DFT results

[mTASK] GaS (Pnnm), Se substituting for S, 1 in 16: calculated widest gap near the Fermi level = 2.840 eV, calculated gap between filled and empty levels = 2.840 eV [measured: undoped GaS (P63/mmc): band gap 2.5 eV]
[DFT (PBEsol)] LaYSc₂Zn₂In₂ (No. 115): volume = 23.1 Å³ per atom
[DFT (PBEsol)] TiAuAl2 (P4/mmm), neutral Ti vacancy, 32-atom cell: density of states within about 0.4 eV of the Fermi level = 0.499 states/eV per atom
[MS-PBEl] NbPdGe (No. 189), neutral antisite Nb on the Ge sublattice (next to 3 Nb and 6 Pd), 27-atom cell, μi = μi(pure element) (remark: doubtful: it includes the strain energy of another functional's geometry): formation energy = 2.47 eV